Calculated properties

Q: What does DFT (r2SCAN) give for B33 ZrAl (remark: not checked against measurements)?
A: The total Fermi surface area, summed over both spins is 23.4 Å⁻², the ⟨v$_{F}$⟩ is 5.35 ×10⁵ m/s and the g(E$_{F}$), electronic density of states per atom at the Fermi level is 0.583 states/(eV atom).

Q: What does TASK give for L10 PtZn (P4/mmm) (remark: not checked against measurements)?
A: The total Fermi surface area, summed over both spins is 28.6 Å⁻², the ⟨v$_{F}$⟩ is 13.6 ×10⁵ m/s and the g(E$_{F}$), electronic density of states per atom at the Fermi level is 0.198 states/(eV atom).

Q: What does TASK give for FeB-type titanium monoboride (remark: not checked against measurements)?
A: The total Fermi surface area, summed over both spins is 29.0 Å⁻², the ⟨v$_{F}$⟩ is 4.57 ×10⁵ m/s and the g(E$_{F}$), electronic density of states per atom at the Fermi level is 0.427 states/(eV atom).

Q: What does DFT (r2SCAN) give for Zr3Al (Pm-3m) (remark: not checked against measurements)?
A: The total Fermi surface area, summed over both spins is 20.9 Å⁻², the ⟨v$_{F}$⟩ is 4.16 ×10⁵ m/s and the g(E$_{F}$), electronic density of states per atom at the Fermi level is 0.674 states/(eV atom).

Task: estimate the hybrid DFT (HSE06) result for V$_{3}$B$_{2}$ (P4/mbm) (remark: not checked against measurements; this method has a lower state, which isn't used).
Answer: total Fermi surface area, summed over both spins 20.0 Å⁻², ⟨v$_{F}$⟩ 5.88 ×10⁵ m/s and g(E$_{F}$), electronic density of states per atom at the Fermi level 0.223 states/(eV atom)

Q: What does DFT (PBEsol) give for V$_{2}$B$_{3}$ (Cmcm) (remark: not checked against measurements)?
A: The total Fermi surface area, summed over both spins is 30.5 Å⁻², the ⟨v$_{F}$⟩ is 4.33 ×10⁵ m/s and the g(E$_{F}$), electronic density of states per atom at the Fermi level is 0.395 states/(eV atom).

Q: What does hybrid DFT (HSE06) give for Ta$_{2}$Be (I4/mcm) (remark: not checked against measurements)?
A: The total Fermi surface area, summed over both spins is 23.0 Å⁻², the ⟨v$_{F}$⟩ is 5.25 ×10⁵ m/s and the g(E$_{F}$), electronic density of states per atom at the Fermi level is 0.440 states/(eV atom).

Task: estimate the LAK result for Al$_{2}$Ti (Cmmm) (a < b setting) (remark: not checked against measurements).
Answer: total Fermi surface area, summed over both spins 16.3 Å⁻², ⟨v$_{F}$⟩ 5.15 ×10⁵ m/s and g(E$_{F}$), electronic density of states per atom at the Fermi level 0.350 states/(eV atom)

Task: estimate the LAK result for Mg2Ni3Si (R-3m) (remark: not checked against measurements).
Answer: total Fermi surface area, summed over both spins 19.1 Å⁻², ⟨v$_{F}$⟩ 4.82 ×10⁵ m/s and g(E$_{F}$), electronic density of states per atom at the Fermi level 0.368 states/(eV atom)

Q: What does hybrid DFT (HSE06) give for B2 ScCu (Pm-3m) (remark: not checked against measurements)?
A: The total Fermi surface area, summed over both spins is 34.0 Å⁻², the ⟨v$_{F}$⟩ is 7.15 ×10⁵ m/s and the g(E$_{F}$), electronic density of states per atom at the Fermi level is 0.534 states/(eV atom).

Task: estimate the DFT (PBEsol) result for face-centered cubic iridium (remark: not checked against measurements).
Answer: total Fermi surface area, summed over both spins 83.0 Å⁻², ⟨v$_{F}$⟩ 8.66 ×10⁵ m/s and g(E$_{F}$), electronic density of states per atom at the Fermi level 0.885 states/(eV atom)

Task: estimate the TASK result for MgNiGe (Pnma) (remark: not checked against measurements).
Answer: total Fermi surface area, summed over both spins 21.6 Å⁻², ⟨v$_{F}$⟩ 6.28 ×10⁵ m/s and g(E$_{F}$), electronic density of states per atom at the Fermi level 0.375 states/(eV atom)

Task: estimate the LAK result for L10 MgIn (remark: not checked against measurements).
Answer: total Fermi surface area, summed over both spins 37.8 Å⁻², ⟨v$_{F}$⟩ 15.5 ×10⁵ m/s and g(E$_{F}$), electronic density of states per atom at the Fermi level 0.359 states/(eV atom)

Q: What does hybrid DFT (HSE06) give for CaCu5-type YCu$_{5}$ (remark: not checked against measurements)?
A: The total Fermi surface area, summed over both spins is 31.5 Å⁻², the ⟨v$_{F}$⟩ is 8.76 ×10⁵ m/s and the g(E$_{F}$), electronic density of states per atom at the Fermi level is 0.346 states/(eV atom).

Task: estimate the hybrid DFT (HSE06) result for Pd$_{5}$AgP (P4/mmm) (remark: not checked against measurements).
Answer: total Fermi surface area, summed over both spins 22.6 Å⁻², ⟨v$_{F}$⟩ 7.96 ×10⁵ m/s and g(E$_{F}$), electronic density of states per atom at the Fermi level 0.292 states/(eV atom)

Task: estimate the hybrid DFT (HSE06) result for A15 triniobium aluminide (remark: not checked against measurements; the lattice has imaginary phonons at 295 K in one or more functionals; this method has a lower state, which isn't used).
Answer: total Fermi surface area, summed over both spins 40.7 Å⁻², ⟨v$_{F}$⟩ 3.45 ×10⁵ m/s and g(E$_{F}$), electronic density of states per atom at the Fermi level 1.51 states/(eV atom)

Task: estimate the r2SCAN with spin–orbit coupling result for alpha-ThSi2-type lanthanum disilicide (remark: not checked against measurements).
Answer: total Fermi surface area, summed over both spins 21.2 Å⁻², ⟨v$_{F}$⟩ 7.28 ×10⁵ m/s and g(E$_{F}$), electronic density of states per atom at the Fermi level 0.457 states/(eV atom)

Task: estimate the LAK result for LiAg$_{2}$Ge (Fm$\bar{3}$m) (remark: not checked against measurements).
Answer: total Fermi surface area, summed over both spins 26.4 Å⁻², ⟨v$_{F}$⟩ 11.1 ×10⁵ m/s and g(E$_{F}$), electronic density of states per atom at the Fermi level 0.240 states/(eV atom)

Task: estimate the DFT (r2SCAN) result for D022 VNi$_{3}$ (remark: not checked against measurements).
Answer: total Fermi surface area, summed over both spins 25.4 Å⁻², ⟨v$_{F}$⟩ 3.75 ×10⁵ m/s and g(E$_{F}$), electronic density of states per atom at the Fermi level 0.536 states/(eV atom)

Q: What does TASK give for delta-dinickel silicide (remark: not checked against measurements)?
A: The total Fermi surface area, summed over both spins is 27.0 Å⁻², the ⟨v$_{F}$⟩ is 4.83 ×10⁵ m/s and the g(E$_{F}$), electronic density of states per atom at the Fermi level is 0.476 states/(eV atom).

Q: What does TASK give for titanium tin carbide MAX phase (remark: not checked against measurements)?
A: The total Fermi surface area, summed over both spins is 23.2 Å⁻², the ⟨v$_{F}$⟩ is 6.03 ×10⁵ m/s and the g(E$_{F}$), electronic density of states per atom at the Fermi level is 0.395 states/(eV atom).

Task: estimate the RPBE result for Cu3Au-type TaIr$_{3}$ (remark: not checked against measurements).
Answer: total Fermi surface area, summed over both spins 22.5 Å⁻², ⟨v$_{F}$⟩ 7.40 ×10⁵ m/s and g(E$_{F}$), electronic density of states per atom at the Fermi level 0.317 states/(eV atom)

Task: estimate the hybrid DFT (HSE06) result for phi-AgIn$_{2}$ (I4/mcm) (remark: not checked against measurements).
Answer: total Fermi surface area, summed over both spins 32.4 Å⁻², ⟨v$_{F}$⟩ 14.5 ×10⁵ m/s and g(E$_{F}$), electronic density of states per atom at the Fermi level 0.338 states/(eV atom)

Task: estimate the DFT (PBEsol) result for Au$_{3}$Cd (Pm$\bar{3}$m) (remark: not checked against measurements).
Answer: total Fermi surface area, summed over both spins 34.5 Å⁻², ⟨v$_{F}$⟩ 12.5 ×10⁵ m/s and g(E$_{F}$), electronic density of states per atom at the Fermi level 0.302 states/(eV atom)